formula  space group  functional  result  experimental value
ordered CuInTe₀.₅S₁.₅  #5  HSE06 with spin-orbit coupling  band gap with spin-orbit coupling in HSE06 1.01 eV; split-off energy of the valence edge in HSE06 0.173 eV; spin splitting at the valence edge in HSE06 21 meV; linear coefficient of the valence edge's spin splitting in HSE06 0.64 eV Å; share of Rashba's pattern in the valence edge's spins in HSE06 63 %; share of the valence edge's spins on one axis in HSE06 94 %  -
TlTeS  #1  HSE06 with spin-orbit coupling  band gap with spin-orbit coupling in HSE06 1.25 eV; spin splitting at the valence edge in HSE06 64 meV; linear coefficient of the valence edge's spin splitting in HSE06 0.50 eV Å; share of Rashba's pattern in the valence edge's spins in HSE06 43 %; share of the valence edge's spins on one axis in HSE06 99 %; overall share of the valence edge's spins on one axis in HSE06 99 %  -
kesterite Cu₂ZnSiTe₄  -  HSE06 with spin-orbit coupling  band gap with spin-orbit coupling in HSE06 1.05 eV; split-off energy of the valence edge in HSE06 0.748 eV; spin splitting at the valence edge in HSE06 0.000 meV; linear coefficient of the valence edge's spin splitting in HSE06 0.08 eV Å; share of Rashba's pattern in the valence edge's spins in HSE06 0.00 %; share of the valence edge's spins on one axis in HSE06 51 %  Cu2ZnSiTe4 (tetragonal, I-42m): band gap = 1.47 eV